Cu5NaO12V2 (Pn-3)
functional: r2SCAN
average volume per atom: 9.5 Å^3/atom

Ac4Be3O9 (R3)
functional: r2SCAN
net magnetic moment μ: 0.00 μB/atom

S3SbSc (Pnma)
functional: HSE06+D3
theoretical E_g (direct): 2.12 eV
theoretical SOC-corrected band gap: 2.00 eV
density: 4.02 g/cc
energy above the convex hull of competing phases: -1 meV atom⁻¹

YZr2N3 (P4/nmm)
functional: r2SCAN
density: 6.76 g/cc
energy above the convex hull of competing phases: 46 meV atom⁻¹
E_coh: 6.90 eV atom⁻¹
density of states at the Fermi energy: 0.28 per eV per atom

La10O21Zn6 (Fmm2)
functional: r2SCAN+U
average volume per atom: 14.0 Å^3/atom

CoScSi (P4/nmm)
functional: r2SCAN
density: 4.85 g/cc
E_coh: 5.22 eV atom⁻¹
density of states at the Fermi energy: 0.516 per eV per atom

(112)-oriented Al2SiTi surface (I4/mmm), slab: large
functional: the study of adsorption in BEEF-vdW (on RPBE's structures)
BEEF-vdW ensemble spread of the H* binding energy: 0.08 eV
BEEF-vdW ensemble spread of the N* binding energy: 0.32 eV
BEEF-vdW ensemble uncertainty in the adsorption energy difference between H and N: 0.25 eV

FeNbSn (Pnma)
functional: r2SCAN
average volume per atom: 17.1 Å^3/atom

MgB2C2 (Pnnm)
functional: r2SCAN
formation energy from the elements: -0.22 eV atom⁻¹

AlAsO4 (I41md)
functional: r2SCAN+rVV10
rigidity modulus: 153 GPa
elastic modulus: 379 GPa

HfNb2C2 (R-3m), neutral C vacancy, C-rich
functional: LDA
formation energy E_f: 2.57 eV

Na2O6TeZr (R3)
functional: HSE06
theoretical E_g (direct): 4.86 eV
theoretical SOC-corrected band gap: 4.73 eV

AgBiRb2Se4 (Fddd)
functional: r2SCAN+rVV10
formation energy from the elements: -0.63 eV atom⁻¹

Ba7F12I2 (P-6)
functional: r2SCAN
clamped-ion permittivity ε_∞ computed with the r2SCAN functional: 2.82

monoclinic Ga2S3
functional: HSE06
theoretical E_g (direct): 2.96 eV
theoretical SOC-corrected band gap: 2.95 eV
experiment: band gap 3.4 eV

BiMgPd (P63/mmc)
functional: r2SCAN+rVV10
density: 9.06 g/cc
energy above the convex hull of competing phases: 221 meV atom⁻¹
E_coh: 3.20 eV atom⁻¹
density of states at the Fermi energy: 0.37 per eV per atom